First-principles data

| compound | symmetry | system | expt. | method | result |
|---|---|---|---|---|---|
| HfSnSe4 | R-3m | pressurized to 6 GPa | - | LDA | density of states within about 0.2 eV of the Fermi level 0.524 states/eV per atom |
| Cd2Sb2Te5 | P-3m1 | uniaxially strained by +2.25% along [11-20], zero transverse strain | - | PBE+D3(BJ) | calculated band gap 0.0 eV |
| Sr2ZrHfO6 | P4mm | - | - | PBEsol | density 6.427 g/cm³; mean distance to the nearest neighbour 2.171 Å; lattice constant a 4.106 Å; lattice constant c 8.291 Å; shortest distance from Zr to another atom 2.029 Å |
| RbNa3Mn2F12 | P-4m2 | - | - | PBE+U | lattice constant a 5.731 Å; lattice constant c 8.027 Å |
| W4S3Se5 | P3m1 | -1% biaxial strain in the (0001) plane | - | r2SCAN | calculated smallest direct gap 1.342 eV |
| Cu3TaAs2I2 | Cmm2 | - | - | PET-MAD-S 1.6 (machine-learned potential) | bulk modulus 28 GPa |
| Y2HfGeO7 | Cm | - | - | SevenNet-0 (machine-learned potential) | bulk modulus 107 GPa |
| Mg2Zn3O5 | Cm | - | - | PBEsol | electron effective mass 0.24 electron masses |
| CsLaSi4 | Pmmm | - | - | PBEsol | density of states within about 0.2 eV of the Fermi level 0.315 states/eV per atom |
| VWO4 | Pc | - | - | PBEsol | density of states within about 0.4 eV of the Fermi level 0.399 states/eV per atom; spin polarisation near the Fermi level 7.13 %; largest spin moment on one atom 1.846 μB |
| 3C-SiC | - | (110) plane strained biaxially by +3% | unstrained SiC (3C, F-43m): band gap 2.39 eV (298 K) | PBEsol0 | calculated band gap 2.7 eV |
| Sb2CO5 | Imm2 | pressurized to 3 GPa | - | PBE+D3(BJ) | lattice constant a 3.399 Å; lattice constant b 4.478 Å; lattice constant c 13.25 Å; density 5.525 g/cm³; mean distance to the nearest neighbour 1.721 Å; shortest distance from C to its first shell of neighbours 1.283 Å |